| compound | symmetry | system | method | result |
|---|---|---|---|---|
| NbNiIrGa | I-4m2 | 193Ir Mössbauer spectrum | DFT-r2SCAN | Ir quadrupole splitting -0.66 mm/s; Vzz(Ir) -4.26 ×10²¹ V/m²; Ir quadrupolar asymmetry parameter ηQ 0.00 |
| tetragonal SrAuGa₃ | I4mm, No. 107 | 197Au Mössbauer spectrum | DFT-r2SCAN | Au quadrupole splitting -0.98 mm/s; Vzz(Au) -9.20 ×10²¹ V/m²; Au quadrupolar asymmetry parameter ηQ 0.00 |
| rhombohedral La₆RuIr | R3̄, No. 148 | 193Ir Mössbauer spectrum | DFT-r2SCAN | Ir quadrupole splitting 0.10 mm/s; Vzz(Ir) 0.64 ×10²¹ V/m²; Ir quadrupolar asymmetry parameter ηQ 0.00 |
| La2Au2Ga | P4/mbm | 197Au Mössbauer spectrum | DFT-r2SCAN | Au quadrupole splitting 2.71 mm/s; Vzz(Au) 25.4 ×10²¹ V/m²; Au quadrupolar asymmetry parameter ηQ 0.13 |
| orthorhombic Y₃Mg₂Ir₂PdZn | Amm2, No. 38 | 193Ir Mössbauer spectrum | DFT-r2SCAN | Ir quadrupole splitting 2.90 mm/s; Vzz(Ir) 18.0 ×10²¹ V/m²; Ir quadrupolar asymmetry parameter ηQ 0.54 |
| SrIrAgGe | P4/nmm | 193Ir Mössbauer spectrum | DFT-r2SCAN | Ir quadrupole splitting 2.56 mm/s; Vzz(Ir) 16.6 ×10²¹ V/m²; Ir quadrupolar asymmetry parameter ηQ 0.00 |
| monoclinic ZnAu₂Cl₈ | C2/c, No. 15 | 197Au Mössbauer spectrum | r2SCAN+rVV10 | Au quadrupole splitting -0.47 mm/s; Vzz(Au) -4.06 ×10²¹ V/m²; Au quadrupolar asymmetry parameter ηQ 0.78 |
| tetragonal YAuSb₂ | P4/nmm, No. 129 | 197Au Mössbauer spectrum | DFT-r2SCAN | Au quadrupole splitting -0.07 mm/s; Vzz(Au) -0.66 ×10²¹ V/m²; Au quadrupolar asymmetry parameter ηQ 0.00 |
| rhombohedral YAu₂Zn₂Ga₂ | R3̄m, No. 166 | 197Au Mössbauer spectrum | DFT-r2SCAN | Au quadrupole splitting 1.99 mm/s; Vzz(Au) 18.7 ×10²¹ V/m²; Au quadrupolar asymmetry parameter ηQ 0.00 |
| MgIrIn4 | Pmma | 193Ir Mössbauer spectrum | DFT-r2SCAN | Ir quadrupole splitting -0.60 mm/s; Vzz(Ir) -3.66 ×10²¹ V/m²; Ir quadrupolar asymmetry parameter ηQ 0.66 |
| orthorhombic La₃Au₂Zn₂Si₄ | Immm, No. 71 | 197Au Mössbauer spectrum | DFT-r2SCAN | Au quadrupole splitting 3.35 mm/s; Vzz(Au) 31.4 ×10²¹ V/m²; Au quadrupolar asymmetry parameter ηQ 0.20 |
| tetragonal Y₂IrCuC | P4/mmm, No. 123 | 193Ir Mössbauer spectrum | DFT-r2SCAN | Ir quadrupole splitting -10.28 mm/s; Vzz(Ir) -66.7 ×10²¹ V/m²; Ir quadrupolar asymmetry parameter ηQ 0.00 |
| tetragonal NiRhIr | I4mm, No. 107 | 193Ir Mössbauer spectrum | DFT-r2SCAN | Ir quadrupole splitting 0.57 mm/s; Vzz(Ir) 3.72 ×10²¹ V/m²; Ir quadrupolar asymmetry parameter ηQ 0.00 |
| TaIr2Cu | I4/mmm | 193Ir Mössbauer spectrum | DFT-r2SCAN | Ir quadrupole splitting 2.50 mm/s; Vzz(Ir) 16.2 ×10²¹ V/m²; Ir quadrupolar asymmetry parameter ηQ 0.00 |
| rhombohedral AuSn₂S | R3̄m, No. 166 | 197Au Mössbauer spectrum | DFT-r2SCAN | Au quadrupole splitting -2.46 mm/s; Vzz(Au) -23.2 ×10²¹ V/m²; Au quadrupolar asymmetry parameter ηQ 0.00 |
| tetragonal TaNiIrPt | I4̄m2, No. 119 | 193Ir Mössbauer spectrum | DFT-r2SCAN | Ir quadrupole splitting 0.70 mm/s; Vzz(Ir) 4.53 ×10²¹ V/m²; Ir quadrupolar asymmetry parameter ηQ 0.00 |
| Mg2MnIrO6 | R3 | 193Ir Mössbauer spectrum | DFT-r2SCAN | Ir quadrupole splitting 2.56 mm/s; Vzz(Ir) 16.6 ×10²¹ V/m²; Ir quadrupolar asymmetry parameter ηQ 0.00 |
| monoclinic CuIrTe₄ | C2/m, No. 12 | 193Ir Mössbauer spectrum | r2SCAN+rVV10 | Ir quadrupole splitting 1.07 mm/s; Vzz(Ir) 6.93 ×10²¹ V/m²; Ir quadrupolar asymmetry parameter ηQ 0.10 |
| Nb4AuC2S | P-6m2 | 197Au Mössbauer spectrum | DFT-r2SCAN | Au quadrupole splitting -3.48 mm/s; Vzz(Au) -32.8 ×10²¹ V/m²; Au quadrupolar asymmetry parameter ηQ 0.00 |
| tetragonal Au₄Al | I4/m, No. 87 | 197Au Mössbauer spectrum | DFT-r2SCAN | Au quadrupole splitting 0.34 mm/s; Vzz(Au) 2.80 ×10²¹ V/m²; Au quadrupolar asymmetry parameter ηQ 0.93 |
| trigonal BaAgAu₂Ga₂ | P3̄m1, No. 164 | 197Au Mössbauer spectrum | DFT-r2SCAN | Au quadrupole splitting 0.82 mm/s; Vzz(Au) 7.77 ×10²¹ V/m²; Au quadrupolar asymmetry parameter ηQ 0.00 |
| trigonal MgIrZnSi | P3̄m1, No. 164 | 193Ir Mössbauer spectrum | DFT-r2SCAN | Ir quadrupole splitting -0.74 mm/s; Vzz(Ir) -4.83 ×10²¹ V/m²; Ir quadrupolar asymmetry parameter ηQ 0.00 |
| monoclinic PdAu₂Bi₂Sb₂ | C2/m, No. 12 | 197Au Mössbauer spectrum | r2SCAN+rVV10 | Au quadrupole splitting 1.49 mm/s; Vzz(Au) 13.9 ×10²¹ V/m²; Au quadrupolar asymmetry parameter ηQ 0.26 |
| tetragonal YAu₂ZnAl | I4̄m2, No. 119 | 197Au Mössbauer spectrum | DFT-r2SCAN | Au quadrupole splitting -1.96 mm/s; Vzz(Au) -18.5 ×10²¹ V/m²; Au quadrupolar asymmetry parameter ηQ 0.04 |
| tetragonal LaYAu | P4/nmm, No. 129 | 197Au Mössbauer spectrum | DFT-r2SCAN | Au quadrupole splitting 1.44 mm/s; Vzz(Au) 13.6 ×10²¹ V/m²; Au quadrupolar asymmetry parameter ηQ 0.00 |
| orthorhombic CaAuIn₄ | Pmma, No. 51 | 197Au Mössbauer spectrum | DFT-r2SCAN | Au quadrupole splitting 2.41 mm/s; Vzz(Au) 21.1 ×10²¹ V/m²; Au quadrupolar asymmetry parameter ηQ 0.69 |
| monoclinic Sc₆AuP₂Se₃ | C2/m, No. 12 | 197Au Mössbauer spectrum | DFT-r2SCAN | Au quadrupole splitting 1.60 mm/s; Vzz(Au) 13.5 ×10²¹ V/m²; Au quadrupolar asymmetry parameter ηQ 0.84 |
| tetragonal Sc₂AgAu | P4/mmm, No. 123 | 197Au Mössbauer spectrum | DFT-r2SCAN | Au quadrupole splitting -0.59 mm/s; Vzz(Au) -5.60 ×10²¹ V/m²; Au quadrupolar asymmetry parameter ηQ 0.00 |
| tetragonal Mg₃TaIr₄ | P4/mmm, No. 123 | 193Ir Mössbauer spectrum | DFT-r2SCAN | Ir quadrupole splitting -0.48 mm/s; Vzz(Ir) -3.03 ×10²¹ V/m²; Ir quadrupolar asymmetry parameter ηQ 0.45 |
| orthorhombic Cu₂AuSi | Pmm2, No. 25 | 197Au Mössbauer spectrum | DFT-r2SCAN | Au quadrupole splitting -0.65 mm/s; Vzz(Au) -5.83 ×10²¹ V/m²; Au quadrupolar asymmetry parameter ηQ 0.53 |
| SrIrPtGa2 | P4/nmm | 193Ir Mössbauer spectrum | DFT-r2SCAN | Ir quadrupole splitting -1.98 mm/s; Vzz(Ir) -12.9 ×10²¹ V/m²; Ir quadrupolar asymmetry parameter ηQ 0.00 |
| monoclinic La₆RuIr₂Cl₃ | C2/m, No. 12 | 193Ir Mössbauer spectrum | r2SCAN+rVV10 | Ir quadrupole splitting -3.40 mm/s; Vzz(Ir) -22.0 ×10²¹ V/m²; Ir quadrupolar asymmetry parameter ηQ 0.06 |